Computed values

| formula | space group | case | method | result |
|---|---|---|---|---|
| CrAuSe4 | P2/m | Nb substituting for Cr, 1 in 4 | PBEsol+DMFT | long-time d-shell moment in the paramagnet (maximum over sites) 3.244 μ_B; largest instantaneous d-electron local moment 3.462 μ_B |
| CuTi6Te2 | - | (10-10) slab, thickness ≈ 12 Å, indices referred to the ordered cell, Hf substituted for the outermost Ti | PBEsol+DMFT | long-time d-shell moment in the paramagnet (maximum over sites) 0.381 μ_B; largest instantaneous d-electron local moment 1.710 μ_B; quasiparticle mass enhancement 1.230 |
| Ga2MoNb2 | #127 | - | PBEsol+DMFT | long-time d-shell moment in the paramagnet (maximum over sites) 0.096 μ_B; largest instantaneous d-electron local moment 1.775 μ_B; quasiparticle mass enhancement 1.113 |
| Co5Ti | #8 | - | PBEsol+DMFT | long-time d-shell moment in the paramagnet (maximum over sites) 0.499 μ_B; largest instantaneous d-electron local moment 1.627 μ_B; quasiparticle mass enhancement 1.755 |
| Ni7Ge | #187 | - | PBEsol+DMFT | long-time d-shell moment in the paramagnet (maximum over sites) 0.306 μ_B; largest instantaneous d-electron local moment 1.038 μ_B |
| Ni2PdCo | #187 | - | PBEsol+DMFT | long-time d-shell moment in the paramagnet (maximum over sites) 1.203 μ_B; largest instantaneous d-electron local moment 1.754 μ_B; quasiparticle mass enhancement 2.609 |
| CoFe11 | #187 | Ga on the Fe site (GaFe) (site 1 of 6), x_Ga = 9.09% | PBEsol+DMFT | long-time d-shell moment in the paramagnet (maximum over sites) 0.568 μ_B; largest instantaneous d-electron local moment 1.915 μ_B |
| CrMo5W2N8 | #156 | - | PBEsol+DMFT | long-time d-shell moment in the paramagnet (maximum over sites) 0.729 μ_B; largest instantaneous d-electron local moment 2.032 μ_B |